Computed values

Within r2SCAN meta-GGA, Rb2PbCd2Se4 (space group C2/m) is found to have an average volume per atom of 32 Å3/atom.